Computed values

r2SCAN+U gives triclinic TiNaSi$_{2}$O$_{6}$ an E$_{form}$ of -3.05 eV per atom.
HSEsol predicts that Th$_{3}$BiSe$_{4}$Cl (Amm2) has an E$_{form}$ of -1.80 eV per atom.
r²SCAN gives AgCaF$_{4}$ (I4/mcm) an E$_{form}$ of -2.80 eV per atom.
r²SCAN predicts that RhAgSe$_{2}$ (R$\bar{3}$m) has an E$_{form}$ of -0.30 eV per atom.
PBE predicts that BiGd$_{2}$O$_{3}$Cl$_{3}$ (Pmmn) has an E$_{form}$ of -2.47 eV per atom.
r2SCAN+U predicts that Rb5Mn3F14 (I4/mmm) has an E$_{form}$ of -2.96 eV per atom.
rev-vdW-DF2 gives ErHCl (R$\bar{3}$m) an E$_{form}$ of -1.53 eV per atom.
r²SCAN gives MnNi6AlH (No. 216) an E$_{form}$ of -0.28 eV per atom.
r²SCAN gives Au$_{2}$Pd$_{2}$Gd (C2/m) an E$_{form}$ of -0.63 eV per atom.
r2SCAN+rVV10 gives BiK$_{3}$F$_{6}$ (P2$_{1}$/c) an E$_{form}$ of -2.87 eV per atom.
PBEsol gives MnPtC$_{2}$N$_{2}$ (R$\bar{3}$m) an E$_{form}$ of 0.26 eV per atom.
r²SCAN gives SnY$_{2}$ICl (P2/m) an E$_{form}$ of -1.53 eV per atom.